According to rev-vdW-DF2//r2SCAN+rVV10, the reaction AsH2C(CH3)3(g) → AsHC(CH3)3* + H* (dissociative adsorption) at the two atoms of the upper terrace's last dimer (bare Si and bare Si) on clean Si(001)-2×1 with rebonded SB steps (4.73 nm² cell) (remark: r2SCAN+rVV10 missed its lab check on barriers; a bare dimer is flat rather than buckled in some state; a structure isn't fully relaxed; the steps were kept buckled, though a level form with spins is lower in some methods) has a reverse reaction barrier of 1.60 eV.

At the HSE06 level, a Si dangling bond (backed by two Ge and one O) near the interface of HfO2/SiO2 on Si0.75Ge0.25(001) strained to Si (0.4 Å into the Si0.75Ge0.25 from interface 4, the lower (001) face of Si0.75Ge0.25 against SiO2, total charge 0, reaction: Si-H + H′2 → Si-H′ + HH′) (remark: one path at one site in one model; this method missed its lab check) shows an activation energy of the reverse reaction of 2.34 eV.

According to r2SCAN+rVV10, an Si2=N• dangling bond near the Si3N4/polar Al0.25Ga0.75N interfaces (3.3 Å into the amorphous Si3N4 from interface 2, the N face, (000-1), of Al0.25Ga0.75N against Si3N4, total charge 0, reaction: N• + H2 → N-H + H) (remark: one path at one site in one model; the released atom ends up bonded, not free; more than one step, with one saddle converged; not checked against measurements) has an activation energy of the reverse reaction of 1.69 eV.

According to HSE06, the As_2O≡Ga• defect near the interface of Al2O3 on cation-ended In0.5Ga0.5As(001) (0.5 Å into the In0.5Ga0.5As from interface 1, the upper cation-terminated (001) face of In0.5Ga0.5As against Al2O3, total charge +1, reaction: Ga-H + H in a bond of the channel → bare Ga + H2) (remark: one path at one site in one model; the bonds that change differ from those named; the products have a lower arrangement; not checked against measurements) has an activation energy of the reverse reaction of 1.09 eV.

At the ωB97M-V//r2SCAN+rVV10 level, the reaction O-Zr(NMe2)3* → O-Zr(NMe2)(NMeCH2)* + HNMe2 (hydrogen transfer between ligands; following O-H* + Zr(NMe2)4 → O-Zr(NMe2)3* + HNMe2; the grafted Zr is bonded to one O and one OH of the surface) on α-cristobalite SiO2(101) with single silanols (one OH per surface Si) at 4.9 per nm² (1.63 nm² supercell) (remark: not checked against measurements; a lower path may exist; other bonds change too) shows a reverse barrier from the adsorbed products of 1.28 eV.

At the rev-vdW-DF2//r2SCAN+rVV10 level, the reaction C2H5* → H* + C2H4(g) (β-hydride elimination; the group's β H atom goes to a surface As atom that is bonded to its site) at the two atoms of one dimer (As-C2H5 and bare As) on otherwise clean GaAs(001)-c(4×4)β (middle dimer in its block, cell area 1.28 nm²) (remark: not checked against measurements; a higher saddle may lie on the way; a lower path may exist; other bonds change too; the saddle covers only part of the step) shows a reverse barrier from the adsorbed products of 0.37 eV.

According to r²SCAN, three-coordinated Si defect (2 × Si, 1 × O neighbors) near the interface of Si(001) with HfSiO4 (0.7 Å into the Si from interface 1, the upper (001) face of Si against HfSiO4, total charge 0, reaction: Si• + H2 → Si-H + H) (remark: one path at one site in one model; the released atom ends up bonded, not free; the products have a lower arrangement; the same calculation in HSE06 missed its lab check) has an activation energy of the reverse reaction of 0.74 eV and a ΔE = E_final − E_initial of -0.10 eV.

According to r2SCAN+rVV10, a Si dangling bond backed by two O and one Si near the SiO2/Si(001) interface (model 2) (0.9 Å into the amorphous SiO2 from interface 1, total charge 0, reaction: Si-H + H2O → Si-OH + H2) (remark: one path at one site in one model; the products have a lower arrangement; not checked against measurements) has an activation energy of the reverse reaction of 1.42 eV and a ΔE = E_final − E_initial of 0.03 eV.

According to r²SCAN, a dangling bond of C3≡Si• type near the SiO2/4H-SiC(1-100) interface (0.2 Å into the 4H-SiC from interface 1, total charge 0, reaction: Si• + H2 → Si-H + H) (remark: one path at one site in one model; the end was held apart, and is no minimum; a doubtful saddle; no saddle lies above both ends; the same calculation in HSE06 missed its lab check) has an activation energy of the reverse reaction of 0.00 eV.

According to RPBE, near-interface trivalent silicon (two N back bonds, one O back bond), Si2N2O on Si(001) (3.4 Å into the amorphous Si2N2O from interface 2, total charge 0, reaction: Si-H + HF → Si-F + H2) (remark: one path at one site in one model; not checked against measurements) has an activation energy of the reverse reaction of 2.02 eV.

According to r²SCAN, O-vacancy defect near the interface of an amorphous HfO2 film on amorphous InGaZnO4 (6.7 Å into the amorphous InGaZnO4 from interface 2, total charge 0, reaction: the O vacancy + H2 → 2 H on its cations) (remark: one path at one site in one model; may include a change elsewhere in the stack; the products have a lower arrangement; not checked against measurements) has an activation energy of the reverse reaction of 1.13 eV.

At the HISS level, O-vacancy defect near the interface of an amorphous Al2O3 film on amorphous In3GaZn2O8 (6.6 Å into the amorphous In3GaZn2O8 from interface 2, total charge 0, reaction: the O vacancy + H2 → 2 H on its cations) (remark: one path at one site in one model; the H2 is bound to the site; an end point may not be fully relaxed; may include a change elsewhere in the stack; more than one step, with one saddle converged; not checked against measurements) shows an activation energy of the reverse reaction of 1.40 eV.

According to HISS, normal O site near the interface of an amorphous SiO2 film on amorphous InGaZnO4 (model 2) (0.5 Å into the amorphous SiO2 from interface 2, total charge +1, reaction: O-H → H on another O, sought towards the channel's middle) (remark: one path at one site in one model; not checked against measurements) has an activation energy of the reverse reaction of 0.13 eV.

At the rev-vdW-DF2//r2SCAN+rVV10 level, the etch step *Sr + *OH + HCl(g) → *Sr-Cl + H2O(g) (HCl turning OH into H2O, with its Cl going to Sr; once the site has reacted with 1 HCl) on tetragonal SrTiO3(001) exposing a bare SrO surface plane (1.21 nm² supercell) (remark: not checked against measurements; a barrierless path may exist; a higher saddle may lie on the way; the saddle covers only a later part of the step; the saddle covers only part of the step) shows a reverse barrier from the adsorbed products of 1.48 eV.

At the ωB97M-V//r2SCAN+rVV10 with a CCSD(T) cluster correction level, the etch step (*N)2(*NH)Si(NH2) + HF(g) + HF(g) → (*N)2(*NH)SiF + HF(g) + NH3(g) (HF replacing NH2, with a second HF as the proton's relay) on NH2/NH-terminated β-Si3N4(0001) (6.0 and 6.0 nm⁻², respectively) (1.50 nm² supercell) (remark: r2SCAN+rVV10 missed its lab check on barriers; a higher saddle may lie on the way; the saddle covers only a later part of the step; the saddle covers only part of the step) shows a reverse barrier from the adsorbed products of 1.56 eV.

At the HISS level, a Si dangling bond (backed by three Si, a model of the Pb1 centre) near the interface of Si4O5N2/Si(001) interface (1.0 Å into the Si from interface 2, total charge +1, reaction: Si-H + H in a bond of the channel → bare Si + H2) (remark: one path at one site in one model; the H2 is bound to the site; the same calculation in HSE06 missed its lab check) shows an activation energy of the reverse reaction of 0.58 eV.